Calculated properties

KAgPtF6 [P312, trigonal], (0001) in-plane biaxial strain of -2% / OFR2 / E_strained − E_unstrained: 2.721 meV per atom / average in-plane stress (σxx + σyy)/2 (tensile > 0): -1.077 GPa
Cr3Si-type triniobium aluminide / r2SCAN / lattice parameter along the a axis: 5.184 Å / mass per unit volume: 7.286 g/cm3 / average nearest-neighbor distance: 2.669 Å / shortest Nb–neighbor distance in the first coordination shell: 2.592 Å / d_max from Nb to its first coordination shell: 3.175 Å [experimental value: a = 5.18 Å (A15, metastable, argon jet quenched from 1940 C), density = 7.3 g/cm³ (A15)]